When molybdenum (Mo) (-1% [110] uniaxial strain) is calculated with PET-OMat-S (machine-learned potential), the strain energy E_s is 1.369 meV per atom and the applied uniaxial stress (σ > 0 for tension) is -2.757 GPa.
When orthorhombic ZnHgS2 [#31] (+1.5% equibiaxial strain in (001)) is calculated with PET-OMAD-S (machine-learned potential), the strain energy E_s is 2.618 meV per atom and the average in-plane stress (tensile positive) is 1.276 GPa.
We ran WC on orthorhombic SrCuO2 (-2% equibiaxial strain in (010)) and found that its strain energy E_s is 6.348 meV per atom and its average in-plane stress (tensile positive) is -3.692 GPa.
When orthorhombic AlBNP [#26] ((100)-plane biaxial strain: +3%, cell clamped out of plane) is calculated with PET-OMat-S+D3(BJ) (machine-learned potential), the strain energy E_s is 26.35 meV per atom and the average in-plane stress (tensile positive) is 11.44 GPa.
We ran PET-OMAD-S (machine-learned potential) on cubic KTO (sheared by +1.2% between the [110] and [001] axes) and found that its strain energy E_s is 0.526 meV per atom and its shear stress is 1.109 GPa.
When α-lithium oxide (ε = +1% along [001], all other strain components zero) is calculated with rigid-ion Morse (force field), the strain energy E_s is 0.453 meV per atom and the applied uniaxial stress (σ > 0 for tension) is 1.758 GPa.
When trigonal PbCdSnS3 [#156] (+0.75% equibiaxial strain in (0001)) is calculated with SevenNet-0 (machine-learned potential), the strain energy E_s is 0.609 meV per atom and the average in-plane stress (tensile positive) is 0.533 GPa.
We ran DFT-PBEsol on rhombohedral Cd2SSe [#160] (-3% equibiaxial strain in (0001)) and found that its strain energy E_s is 13.98 meV per atom and its average in-plane stress (tensile positive) is -2.816 GPa.
When Mo2SSe2Te [Pm] (+1% biaxial strain in the (001) plane) is calculated with r2SCAN+D3(BJ), the strain energy E_s is 2.755 meV per atom and the average in-plane stress (tensile positive) is 2.060 GPa.
When ScZrTaO6 [P42nm] (+1.2% biaxial strain in the (001) plane) is calculated with r2SCAN+rVV10, the strain energy E_s is 3.958 meV per atom and the average in-plane stress (tensile positive) is 4.301 GPa.
We ran PET-OMat-S (machine-learned potential) on cubic FeV [#221] (-2% equibiaxial strain in (001)) and found that its strain energy E_s is 4.463 meV per atom and its average in-plane stress (tensile positive) is -3.111 GPa.
When hexagonal Hf5ZrO6 [#174] (sheared by +4.5% between the [1-100] and [0001] axes) is calculated with hybrid DFT (HSE06), the strain energy E_s is 11.69 meV per atom and the shear stress is 6.655 GPa.
We ran hybrid DFT (HSE06) on χ-WCo3 (-2% equibiaxial strain in (0001)) (remark: doubtful) and found that its strain energy E_s is 19.62 meV per atom and its average in-plane stress (tensile positive) is -14.32 GPa.
We ran r2SCAN+rVV10 on tetragonal AgZnVO4 [#82] ((100)-plane biaxial strain: +1.6%, cell clamped out of plane) and found that its strain energy E_s is 3.407 meV per atom and its average in-plane stress (tensile positive) is 2.220 GPa.
When antifluorite dicalcium stannide (-2% [001] uniaxial strain) is calculated with PET-OMat-S+D3(BJ) (machine-learned potential), the strain energy E_s is 2.603 meV per atom and the applied uniaxial stress (σ > 0 for tension) is -1.206 GPa.
We ran PET-MAD-S 1.6 (machine-learned potential) on trigonal Nb2W3Mo4 [#164] (-1% equibiaxial strain in (0001)) and found that its strain energy E_s is 3.303 meV per atom and its average in-plane stress (tensile positive) is -3.259 GPa.
We ran AM05 on delafossite cuprous aluminate [#166] (ε = +1.6% along [11-20], all other strain components zero) and found that its strain energy E_s is 2.370 meV per atom and its applied uniaxial stress (σ > 0 for tension) is 4.694 GPa.
When InGaN2 [P3m1] (-1% uniaxial strain along [0001]) is calculated with DFT-PBEsol, the strain energy E_s is 1.195 meV per atom and the applied uniaxial stress (σ > 0 for tension) is -2.584 GPa.
When zincblende boron nitride (-1% [111] uniaxial strain) is calculated with DFT (r2SCAN), the strain energy E_s is 2.003 meV per atom and the applied uniaxial stress (σ > 0 for tension) is -10.33 GPa.
We ran DFT-PBEsol on tetragonal Al2SiTe [#122] (sheared by +2.25% between the [001] and [100] axes) and found that its strain energy E_s is 1.517 meV per atom and its shear stress is 0.826 GPa.
When B1 yttrium nitride (+1.5% equibiaxial strain in (001)) is calculated with DFT-PBEsol, the strain energy E_s is 7.429 meV per atom and the average in-plane stress (tensile positive) is 5.333 GPa.
When orthorhombic InGa3N4 [#38] (-2% equibiaxial strain in (001)) is calculated with GFN1-xTB (tight binding), the strain energy E_s is 4.472 meV per atom and the average in-plane stress (tensile positive) is -2.648 GPa.
When pseudowollastonite-type strontium metasilicate (+1.6% equibiaxial strain in (100)) is calculated with rigid-ion Morse (force field), the strain energy E_s is 2.569 meV per atom and the average in-plane stress (tensile positive) is 1.636 GPa.
When InAl3Sb4 [Pmm2] (+1.6% uniaxial strain along [100]) is calculated with vdW-DF2, the strain energy E_s is 1.523 meV per atom and the applied uniaxial stress (σ > 0 for tension) is 0.891 GPa.
When LaHfNbO6 [P-31c] (-0.5% biaxial strain in the (0001) plane) is calculated with DFT-PBEsol, the strain energy E_s is 0.641 meV per atom and the average in-plane stress (tensile positive) is -1.469 GPa.
When tetragonal CdZn3Se4 [#115] (-1.5% equibiaxial strain in (110)) is calculated with Stillinger-Weber (force field), the strain energy E_s is 3.056 meV per atom and the average in-plane stress (tensile positive) is -1.381 GPa.
When ZnTe [F-43m] (-0.5% biaxial strain in the (001) plane) is calculated with PET-MAD-S 1.6 (machine-learned potential), the strain energy E_s is 0.317 meV per atom and the average in-plane stress (tensile positive) is -0.344 GPa.
We ran rev-vdW-DF2 on monoclinic SrIn2I4 [#12] (-0.8% equibiaxial strain in (010)) and found that its strain energy E_s is 0.351 meV per atom and its average in-plane stress (tensile positive) is -0.162 GPa.
When zincblende cadmium selenide (ε = -2.4% along [111], all other strain components zero) is calculated with DFT (r2SCAN), the strain energy E_s is 4.817 meV per atom and the applied uniaxial stress (σ > 0 for tension) is -1.994 GPa.
We ran PBEsol+D3 on trigonal MgZn2N2 [#164] (+2% equibiaxial strain in (0001)) and found that its strain energy E_s is 8.109 meV per atom and its average in-plane stress (tensile positive) is 5.853 GPa.
We ran DFT (LDA) on zinc oxide (ZnO) ((10-10)-plane biaxial strain: +2.4%, cell clamped out of plane) and found that its strain energy E_s is 13.61 meV per atom and its average in-plane stress (tensile positive) is 7.565 GPa.
We ran DFT-PBEsol on gallium nitride (GaN) (+2.4% [1-100] uniaxial strain) and found that its strain energy E_s is 5.762 meV per atom and its applied uniaxial stress (σ > 0 for tension) is 6.915 GPa.